## interstitial In atom in a-SiO₂ with an OH:Si ratio of 1:6, Fermi level in the centre of the gap
r²SCAN results
remark: not checked against measurements; the glass is a bond-switching model
charge state with the lowest formation energy: 1 e

## excess Ge atom dissolved in fluorosilicate glass (SiOF) at 7% F, Fermi level in the centre of the gap
DD-PBE0 on r2SCAN geometries results
remark: not checked against measurements; the glass is a bond-switching model; no lower charge was tried
charge state with the lowest formation energy: 1 e

## single Na atom inserted into an amorphous SiCN:H network with 39 at.% H, Fermi level in the centre of the gap
HSE06 on r2SCAN geometries results
remark: not checked against measurements; the glass is a bond-switching model
charge state with the lowest formation energy: 1 e

## Mg_i in Si-rich a-SiN:H with 13 at.% H, Fermi level in the centre of the gap
r2SCAN+rVV10 on r2SCAN geometries results
remark: not checked against measurements; the glass is a bond-switching model; no lower charge was tried
charge state with the lowest formation energy: 0.00 e

## interstitially incorporated Al in amorphous Zn₂SiO₄, Fermi level in the centre of the gap
HSE06 on r2SCAN geometries results
remark: not checked against measurements; a learned potential made the glass
charge state with the lowest formation energy: 3 e

## an extra Ru atom in amorphous La2O3, Fermi level at mid-gap
PBEsol on r2SCAN geometries results
remark: not checked against measurements; a learned potential made the glass; this method may prefer other sites
charge state with the lowest formation energy: 2 e

## a-SiOC with 9% C and no H, with a single Ru interstitial, Fermi level in the centre of the gap
HSE06 on r2SCAN geometries results
remark: not checked against measurements; the glass is a bond-switching model
charge state with the lowest formation energy: 0.00 e

## extra barium atom in organosilicate glass (SiCOH) in which every Si bears one methyl group, Fermi level in the centre of the gap
DD-PBE0 on r2SCAN geometries results
remark: not checked against measurements; the glass is a bond-switching model
charge state with the lowest formation energy: 2 e

## cubic Si (Fd3̄m, #227), Si-site Mg impurity at the 30-degree Shockley partial dislocation, Burgers vector 1/6⟨112⟩, line along ⟨110⟩, glide plane (111), core structure: glide set, with its core atoms paired along the line, one defect per 15.4 Å of line
HSE06 on r2SCAN geometries results
remark: not checked against measurements
most stable charge state at the dislocation core with the Fermi level at mid-gap: 0.00 e
lowest-formation-energy charge state in the bulk crystal, EF at midgap: -1 e
(0/-1) transition level above the bulk valence band maximum for the defect at the dislocation core: 0.64 eV
(-1/-2) transition level above the bulk valence band maximum for the defect at the dislocation core: 0.99 eV
Fermi level above the bulk VBM at which the defect in the bulk changes between charge states +1 and 0: 0.24 eV
Fermi level above the bulk VBM at which the defect in the bulk changes between charge states 0 and -1: 0.45 eV

## an extra Zn atom in hydrogenated amorphous silicon nitride (SiN:H) with 20% H, Fermi level at mid-gap
PBEsol on r2SCAN geometries results
remark: not checked against measurements; the glass is a bond-switching model; no lower charge was tried; the guest binds to a flaw of the glass in some cells
charge state with the lowest formation energy: 0.00 e

## interstitially incorporated Ru in amorphous Al₂SiO₅, Fermi level in the centre of the gap
PBEsol on r2SCAN geometries results
remark: not checked against measurements; a learned potential made the glass; a higher charge may be more stable
charge state with the lowest formation energy: 0.00 e

## interstitially incorporated Li in amorphous In₂O₃, Fermi level in the centre of the gap
HSE06 on r2SCAN geometries results
remark: not checked against measurements; a learned potential made the glass
charge state with the lowest formation energy: 1 e

## interstitial La atom in organosilicate glass (SiCOH) with one methyl per three Si atoms, Fermi level in the centre of the gap
r²SCAN results
remark: not checked against measurements; the glass is a bond-switching model; a higher charge may be more stable
charge state with the lowest formation energy: 1 e

## single Al atom inserted into an amorphous SiCN:H network with 21 at.% H, Fermi level in the centre of the gap
HSE06 on r2SCAN geometries results
remark: not checked against measurements; the glass is a bond-switching model; no lower charge was tried; the guest binds to a flaw of the glass in some cells; an electronic state is unsure
charge state with the lowest formation energy: 0.00 e

## an extra Ru atom in amorphous Ta2O5, Fermi level at mid-gap
r²SCAN results
remark: not checked against measurements; a learned potential made the glass
charge state with the lowest formation energy: 3 e

## interstitially incorporated In in amorphous SiO₂, Fermi level in the centre of the gap
r2SCAN+rVV10 on r2SCAN geometries results
remark: not checked against measurements; a learned potential made the glass
charge state with the lowest formation energy: 1 e

## an extra Pb atom in amorphous Al2O3, Fermi level at mid-gap
r2SCAN+rVV10 on r2SCAN geometries results
remark: not checked against measurements; a learned potential made the glass
charge state with the lowest formation energy: 2 e

## single Be atom inserted into an amorphous SiCN:H network with 39 at.% H, Fermi level in the centre of the gap
HSE06 on r2SCAN geometries results
remark: not checked against measurements; the glass is a bond-switching model; no lower charge was tried
charge state with the lowest formation energy: 0.00 e

## Mo_i in Si-rich a-SiN:H with 13 at.% H, Fermi level in the centre of the gap
PBEsol on r2SCAN geometries results
remark: not checked against measurements; the glass is a bond-switching model; no lower charge was tried
charge state with the lowest formation energy: 0.00 e

## excess Ba atom dissolved in fluorosilicate glass (SiOF) at 7% F, Fermi level in the centre of the gap
HSE06 on r2SCAN geometries results
remark: not checked against measurements; the glass is a bond-switching model
charge state with the lowest formation energy: 2 e

## interstitially incorporated Rb in amorphous Si₃N₄, Fermi level in the centre of the gap
r2SCAN+rVV10 on r2SCAN geometries results
remark: not checked against measurements; a learned potential made the glass; the guest binds to a flaw of the glass in some cells
charge state with the lowest formation energy: 1 e

## an extra Al atom in amorphous ZrSiO4, Fermi level at mid-gap
DD-PBE0 on r2SCAN geometries results
remark: not checked against measurements; a learned potential made the glass
charge state with the lowest formation energy: 3 e

## excess Cs atom dissolved in fluorosilicate glass (SiOF) at 7% F, Fermi level in the centre of the gap
r²SCAN results
remark: not checked against measurements; the glass is a bond-switching model
charge state with the lowest formation energy: 1 e

## hexagonal GaN (P6₃mc, #186), substitutional Na on the Ga site at a pure-screw threading dislocation (b = c), b = [0001], line direction [0001], lowest-energy core found, one defect every 10.4 Å along the line
HSE06 on r2SCAN geometries results
remark: not checked against measurements
most stable charge state at the dislocation core with the Fermi level at mid-gap: 1 e
lowest-formation-energy charge state in the bulk crystal, EF at midgap: -2 e
(+1/0) transition level above the bulk valence band maximum for the defect at the dislocation core: 1.88 eV
(0/-2) transition level above the bulk valence band maximum for the defect at the dislocation core: 2.24 eV
Fermi level above the bulk VBM at which the defect in the bulk changes between charge states +1 and 0: 0.51 eV
Fermi level above the bulk VBM at which the defect in the bulk changes between charge states 0 and -1: 0.97 eV